Computed values

We ran DFT-r2SCAN on La3RhSn2 [Pnma] and found that its computed electronic band gap Eg with SOC included is 0.00 eV.

When NbNi2Te2Se [P21/m] is calculated with r2SCAN+rVV10, the computed electronic band gap Eg with SOC included is 0.00 eV.

When LiTa2Ru3 [P4/mmm] is calculated with DFT-r2SCAN, the computed electronic band gap Eg with SOC included is 0.00 eV.

We ran DFT-HSE06 on AcCI [C2/m] and found that its computed electronic band gap Eg with SOC included is 0.00 eV.

We ran DFT-r2SCAN on VMnCoIr [Pmmm] and found that its computed electronic band gap Eg with SOC included is 0.00 eV.

We ran DFT-r2SCAN on Ag2PtIn [P4/mmm] and found that its computed electronic band gap Eg with SOC included is 0.00 eV.

When AgSnNb2S4 [P-3m1] is calculated with DFT-r2SCAN, the computed electronic band gap Eg with SOC included is 0.00 eV.

We ran DFT-r2SCAN on Ag3AuZn4 [I4/mmm] and found that its computed electronic band gap Eg with SOC included is 0.00 eV.